DFT results

ωB97M-V/SMD//B3LYP-D4 predicts that the first transition state in the aqueous oxidation of the Si-H bond of Si-H on the dimer of a nine-atom cage cut from Si(100) and capped with H (a cluster model of silicon) by HO2⁻ (3 further explicit waters, etchant at 1 mol/L, multistep oxidation; at this point: Si-O forms) has a bond order (Wiberg) of the Si–H linkage to the departing fragment of 0.93, an IAO atomic charge at the Si centre of 0.21 e, an IAO charge q(H) of the leaving atom of -0.10 e and a Wiberg bond order of the Si–O bond being formed of 0.15.
ωB97M-V/SMD//B3LYP-D4 gives the transition state in the aqueous cleavage of the Si-H bond of Si(GeH3)(SiH3)2-H (a cluster model of SiGe) by HF2⁻ (3 further explicit waters, etchant at 1 mol/L, direct path with no adduct; at this point: Si-F forms, Si-H breaks and H transfer) a bond order (Wiberg) of the Si–H linkage to the departing fragment of 0.06, an IAO atomic charge at the Si centre of 0.49 e, an IAO charge q(H) of the leaving atom of -0.15 e and a Wiberg bond order of the Si–F bond being formed of 0.52.
ωB97M-V/SMD//B3LYP-D4 predicts that the first transition state in the aqueous oxidation of the Si-H bond of Si(SiH3)3-H (a cluster model of silicon) by HO2⁻ (3 further explicit waters, etchant at 1 mol/L, multistep oxidation; at this point: Si-O forms) has a bond order (Wiberg) of the Si–H linkage to the departing fragment of 0.81, an IAO atomic charge at the Si centre of 0.13 e, an IAO charge q(H) of the leaving atom of -0.23 e and a Wiberg bond order of the Si–O bond being formed of 0.19.
ωB97M-V/SMD//B3LYP-D4 gives the transition state in the aqueous cleavage of the Si-H bond of SiH(GeH3)2-H (a cluster model of SiGe) by water (3 further explicit waters, in pure water, direct path with no adduct; at this point: Si-O forms, Si-H breaks and 4 H transfers) a bond order (Wiberg) of the Si–H linkage to the departing fragment of 0.58, an IAO atomic charge at the Si centre of 0.56 e, an IAO charge q(H) of the leaving atom of -0.31 e and a Wiberg bond order of the Si–O bond being formed of 0.45.
ωB97M-V/SMD//B3LYP-D4 predicts that the first transition state in the aqueous cleavage of the Si-H bond of Si(OSiH3)(SiH3)(OH)-H (a cluster model of silicon with oxygen) by HF2⁻ (3 further explicit waters, etchant at 1 mol/L, associative path; at this point: Si-F forms) has a bond order (Wiberg) of the Si–H linkage to the departing fragment of 0.86, an IAO atomic charge at the Si centre of 1.24 e, an IAO charge q(H) of the leaving atom of -0.21 e and a Wiberg bond order of the Si–F bond being formed of 0.17.
ωB97M-V/SMD//B3LYP-D4 gives the second intermediate in the aqueous cleavage of the Si-H bond of Si(NH2)3-H (a cluster model of hydrogen-rich nitride or polysilazane) by water (3 further explicit waters, in pure water, associative path; at this point: adduct) a bond order (Wiberg) of the Si–H linkage to the departing fragment of 0.76, an IAO atomic charge at the Si centre of 1.52 e and an IAO charge q(H) of the leaving atom of -0.30 e.
ωB97M-V/SMD//B3LYP-D4 predicts that the transition state in the aqueous cleavage of the Si-H bond of Si(SiH3)3-H (a cluster model of silicon) by HF (3 further explicit waters, etchant at 1 mol/L, direct path with no adduct; at this point: Si-F forms, Si-H breaks and 4 H transfers) has a bond order (Wiberg) of the Si–H linkage to the departing fragment of 0.42, an IAO atomic charge at the Si centre of 0.37 e, an IAO charge q(H) of the leaving atom of -0.31 e and a Wiberg bond order of the Si–F bond being formed of 0.39.
ωB97M-V/SMD//B3LYP-D4 gives the first transition state in the aqueous oxidation of the Si-H bond of Si(SiH3)F2-H (a cluster model of silicon) by peracetic acid (3 further explicit waters, etchant at 1 mol/L, multistep oxidation; at this point: Si-O forms and H transfer) a bond order (Wiberg) of the Si–H linkage to the departing fragment of 0.86, an IAO atomic charge at the Si centre of 1.31 e, an IAO charge q(H) of the leaving atom of -0.20 e and a Wiberg bond order of the Si–O bond being formed of 0.30.